Calculated properties

| Crystal | Symmetry | System | Method | Remark | Result |
|---|---|---|---|---|---|
| sinoite (Si$_2$N$_2$O) | - | C–O complex (C$_\text{N}$–O$_\text{N}$), q = +1, S = 1/2, approximately C1 symmetry | HSE06 | - | combined contribution of all carbon atoms to the net spin magnetisation 0.80 electrons; combined contribution of all nitrogen atoms to the net spin magnetisation 0.09 electrons; combined contribution of all oxygen atoms to the net spin magnetisation 0.06 electrons; combined contribution of all silicon atoms to the net spin magnetisation 0.05 electrons |
| amorphous In-Ga-Zn-O (In:Ga:Zn = 1:3:6) | - | O atom (neighbours Ga at 1.81 Å (which has 4 O), Zn at 1.96 Å (5 O), In at 2.11 Å (6 O)), pristine, quenched model 6, 1 eV broadening, energies calibrated against the measured ZnO peak | LAK with a full core hole on r2SCAN geometries | not checked against measurements; a learned potential made the glass | O K-edge absorption intensity at the top of peak 1 of 3 (as a cross section) 0.98 Mb; O K-edge absorption cross section at the 2nd of 3 peaks 0.64 Mb; O K-edge XANES intensity at the top of peak 3 of 3 (as a cross section) 0.29 Mb |
| hexagonal La$_2$O$_3$ | P$\bar{3}$m1, No. 164 | Si–vacancy complex (Si$_\text{La}$–V$_\text{La}$), charge -1, spin 1/2, about C1 symmetry, nucleus: La with 7 O at 2.36 to 2.88 Å, 4.56 Å from the atom with the most spin | r2SCAN on HSE06 geometries | this charge is never the stable one; the isotropic part lacks core polarization | ¹³⁹La isotropic hyperfine coupling constant 28.0 MHz; b(¹³⁹La) (A∥ = a$_{iso}$ + 2b) 6.75 MHz |
| polar orthorhombic (Pca21) Hf0.75Zr0.25O2 with Ti on 6.25% of the cation sites | - | stress-free, one quasi-random Hf23Zr7Ti2O64 cell, single domain, axis 1 the long one and 3 along the polarization as counted from fluorite | r2SCAN | not checked against measurements | C11 315 GPa; C22 393 GPa; C33 388 GPa; C23 118 GPa; C13 78 GPa; C12 112 GPa |
| the reaction BH3* → BH2* + H* on Ru(0001) precovered with 6.9 Cl per nm² | - | 1.02 nm² cell | RPBE//rev-vdW-DF2 | the saddle has no imaginary mode on a rigid slab; the saddle is mainly another motion than the bond's breaking | E$_a$ from the adsorbed reactant 0.13 eV; activation energy of the reverse reaction from the separately adsorbed products 0.38 eV; transition-state destabilisation relative to the clean surface, both energies referenced to the gas (positive = less stable) 1.38 eV |
| one adsorbed Fe atom on the bare (10$\bar{1}$0) surface of AlN | - | - | transition-state theory on HSE06//r2SCAN+rVV10 with r2SCAN+rVV10's prefactor | the same calculation in r2SCAN+rVV10 missed its lab check on barriers | site-to-site jump frequency per path along the easiest direction at 25 °C 230000 s⁻¹; site-to-site jump frequency per path along the easiest direction at 100 °C 6e+06 s⁻¹; site-to-site jump frequency per path along the easiest direction at 250 °C 2.5e+08 s⁻¹; site-to-site jump frequency per path along the easiest direction at 400 °C 1.9e+09 s⁻¹ |
| m-HfO$_2$(001), bare and reconstructed, then with O replaced by 2 F at 11.4 per nm² | - | recoil ejection of HfF4 from the surface, collective outward-normal kick to HfF$_4$ including bridging ligands, 2 Hf-O, 1 Hf-F and 4 F-Hf surface bonds, Hf 1.22 Å below the highest atom, 1.06 nm² cell, 0 K | r2SCAN | not checked against measurements | E$_{removal}$ (neutral HfF$_4$ to infinite separation, unrelaxed) 13.43 eV |
| reaction CHCHCHCHCHCH* + O* → CHCHCHCHCCH* + OH* on the W(110) surface | - | - | rev-vdW-DF2 | - | C–H distance in the transition state, breaking bond 1.49 angstrom; transition-state H–O distance for the bond being formed 1.24 angstrom; magnitude of the TS imaginary frequency with the slab atoms held fixed 1408 cm⁻¹; q$_{Bader}$(ads) at the TS -3.42 e; ZPVE correction to the forward barrier height -0.16 eV |
| GaAs | - | vacancy–H complex (V$_\text{Ga}$–H$_\text{i}$), lowest-energy structure taken separately for each charge | HSE06 | - | (-1/-2) level relative to the valence band maximum 0.47 eV; pressure derivative of the (-1/-2) level position above the valence-band maximum -11 meV/GPa; d[E$_C$ − ε(-1/-2)]/dP 129 meV/GPa |
| intermediate of the gas-phase oxygen transfer Ru(CO)3 + N2O → RuO(CO)3 + N2 | - | singlet, in which the incoming O or N is bound to a CO's carbon, off the path | r2SCAN-D4//ωB97X-D3(BJ) | not checked against measurements | 298 K enthalpy referenced to the isolated reactants -349.6 kJ/mol |
| pristine Si$_{0.5}$Ge$_{0.5}$(100) with buckled dimers in a p(2×2) arrangement | - | surface Ge atom (bonded to 3 Si, and to Si of the adsorbate; 0.5 Å below the adsorbate-free surface's top heavy atom) beside reacted SiF4 (split into F3Si (on Ge) and F (on Si)), surface coverage 0.82 nm⁻² | HSE06 ΔSCF on r2SCAN+rVV10 geometries | its lab check passed, but had no case like this; one random arrangement of the alloy; a 3p hole stands in for the 3d one; other products may be lower | Ge 3d5/2 core ionization energy (relative to the vacuum level of the surface with no adsorbate, calibrated using one experimental peak) 34.22 eV; Ge 3d5/2 core-level shift with respect to the substrate line 0.29 eV |
| reaction Si3H8* → SiH3SiH2SiH2* + H* on Si-terminated PtSi(011) (axes b < a < c) precovered with 3.8 CH3 per nm² | - | surface cell area 1.58 nm² | optB88-vdW//rev-vdW-DF2 | the same calculation in rev-vdW-DF2 missed its lab check on clean surfaces' barriers; any barrier to entering the layer is left out | transition-state energy relative to the gas-phase reactant -0.19 eV |
| bare wurtzite ZnO(10$\bar{1}$0) surface | - | surface Zn atom (bonded to 3 O, and to Cl of the adsorbate; level with the adsorbate-free surface's top heavy atom; Zn-O 1.89 to 2.00 Å, Zn-adsorbate Cl 2.46 Å) beside reacted HCl (split into Cl (on Zn) and H (on O)), surface coverage 0.75 nm⁻² | r2SCAN ΔSCF on r2SCAN+rVV10 geometries | its lab check passed, but had no case like this; other products may be lower | Zn 2p3/2 core-level shift with respect to the substrate line 0.35 eV; initial-state part of BE(Zn 2p3/2) − BE(substrate Zn 2p3/2) 0.19 eV; Zn 2p3/2 core-level shift from the substrate line (final-state part only) 0.16 eV |
| α-Al$_2$O$_3$(0001) surface without adsorbates | - | band of the antisymmetric Si-C stretch of CH3 bonded to Si (mixed with the rock of CH3 bonded to Si; 2 modes per cell) at the reacting site after the step SiMe3(NMe2) → SiMe3* + NMe2*, cell area 1.4 nm² | PBEsol | such values missed their lab check in r2SCAN+rVV10; other bonds also changed, which the equation doesn't show; the product may have lower forms | intensity-weighted average harmonic wavenumber 665 cm⁻¹ |
| SrF$_2$(111) surface | - | reaction Sr* + 2 F* + HBr(g) → Sr vacancy + SrFBr(g) + HF(g) at a top Sr atom (originally bonded to 7 F), 1.29 nm² surface cell | r2SCAN+rVV10 | this method missed its lab check on which materials etch | overall reaction energy per atom removed 6.33 eV |
| interstitial O in non-crystalline In-Zn oxide of metal ratio In:Zn = 1:1 | - | at a site where it rests at charge 0 as a peroxide ion, with O bonded to Zn at 1.99 Å, Zn at 2.16 Å, In at 2.21 Å, and O bonded to Zn at 2.12 Å, Zn at 2.19 Å, In at 2.30 Å | r2SCAN | a learned potential made the glass; not checked against measurements, and a related check on crystals missed; one site in one model; includes a lasting rearrangement of the glass | (0/-2) level relative to the valence band maximum 0.55 eV |
| 4H-SiC | P6$_3$mc, No. 186 | Al–O complex (Al$_\text{Si}$–O$_\text{i}$), lowest-energy structure taken separately for each charge | r2SCAN | not checked against measurements | minimum eigenvalue of the elastic dipole tensor P(q = +1), electron chemical potential at the VBM (positive for a defect that expands the host) 10.0 eV; elastic dipole P$_{mid}$ (intermediate eigenvalue, positive for outward expansion of the crystal), charge +1, E$_F$ = VBM 14.9 eV; largest elastic dipole eigenvalue at charge +1, Fermi energy at the valence-band maximum (positive if the lattice expands) 29.0 eV |
| N_O-H complex near the a-HfO$_2$/a-In$_3$GaZn$_2$O$_8$ interface | - | in the amorphous In$_3$GaZn$_2$O$_8$, 0.5 Å away from interface 1 | HSE06 | one site in one model; shallow levels aren't counted; the passivant doesn't stay bonded at the defect; includes a wider rearrangement of the stack; a more oxidized form may be more stable | lowest-formation-energy charge state with the Fermi level at the valence band edge of amorphous In$_3$GaZn$_2$O$_8$ 6 e; defect charge state with the Fermi level at the conduction band edge of amorphous In$_3$GaZn$_2$O$_8$ 0.00 e |
| bare Ta(110) | - | ordered monolayer of the alkyne C8H6 (R-C≡CH → RCC* + ½ H2, R = phenyl), 3.72 molecules per nm², 2 per cell | BEEF-vdW on rev-vdW-DF2 geometries | this kind of calculation missed its lab check; such changes were mostly too negative | Φ$_{coated}$ − Φ$_{uncoated}$ -0.73 eV |
| bulk ZrF4 | C2/c | etch reaction ZrF4(s) + PEt3(g) → ZrF4(PEt3)(g) | RPBE//r2SCAN+rVV10 | only r2SCAN+rVV10 has a lab check's verdict | overall reaction energy per atom removed -0.13 eV |
| zircon-type HfSiO$_4$ | - | F–Si complex (F$_\text{O}$–Si$_\text{Hf}$), charge 0, spin 1/2, about C1 symmetry, nucleus: O with 1 Si at 1.60 Å and 1 Hf at 2.15 Å, 2.45 Å from the atom with the most spin | HSE06 | - | ¹⁷O HFC principal value A$_{ii}$ (lowest in magnitude) -79.9 MHz; principal component of A(¹⁷O) with the second-largest magnitude -80.1 MHz; ¹⁷O A-tensor eigenvalue of largest magnitude -104 MHz; A$_{iso}$^core(¹⁷O) 5.04 MHz |
| zinc-blende ZnS(110), with one H2S for each top Zn, a third of them split into SH and H | - | band of the S-H stretch of weakly hydrogen-bonded SH2 bonded to Zn (the lower in wavenumber of 2 such; one mode per cell) at the reacting site before the step S-H* + MoO2Cl2 → S-MoO2Cl* + HCl, 1.2 nm² cell | r2SCAN+rVV10 | rough for a hydrogen-bonded group | 0→1 transition wavenumber (Morse oscillator estimate) 2172 cm⁻¹ |
| substrate-free ZrO$_2$ film 6 cation layers thick, cut parallel to the (001) plane of the monoclinic P21/c crystal | - | 2×1 cell with bare faces: 2 Lu substituted for Zr, 1 V_O, 54 Å² cell, dopant layer = 2nd cation layer from the surface | r2SCAN on r2SCAN+rVV10 geometries | the same calculation in r2SCAN+rVV10 missed its lab check; includes a move of the O vacancy to the surface; the doped film is only metastable with the dopants in the middle | ΔE$_{seg}$(Lu) relative to the middle of the film, < 0 if favorable -0.442 eV per Lu |
| a shorted capacitor of tetragonal (P4mm) PbZr0.5Ti0.5O3 (001) between Pd(001) electrodes | - | 17 cation planes thick, ending in PbO, ordered alloy, fcc Pd strained to fit the film, single domain | spin-polarized r2SCAN+rVV10 on geometries relaxed without spin | the same calculation in HSE06 missed its lab check; an interface reacted | n-type SBH (polarization away from the interface) 1.79 eV; n-type SBH (polarization into the interface) 2.02 eV; φ$_{Bp}$ at the interface where P points from the electrode into the film 1.00 eV; hole barrier Φ$_h$ at the interface with positive bound polarization charge 0.78 eV |